When Zr4GeP2 (Cmcm) is calculated with r²SCAN, the interband ε2 (3 eV) is 13 and the interband ε2 (5 eV) is 11.

We ran r²SCAN on hexagonal Sn₂ZnZr₆ (P6̄2m) and found that its interband ε2 (0.5 eV) is 46, its interband ε2 (0.75 eV) is 25, its interband ε2 (1 eV) is 18, its interband ε2 (1.25 eV) is 26, its interband ε2 (1.5 eV) is 32 and its interband ε2 (2 eV) is 18.